DFT results

Q: What does TM give for CsRb3Te2Cl8Br4 (space group P-4m2) (remark: doubtful: it includes the strain energy of another functional's geometry)?
A: The E$_{mix}$ (ref. Cs$_2$TeCl$_4$Br$_2$ and Rb$_2$TeCl$_4$Br$_2$, both I4/mmm) is 0.922 meV per atom.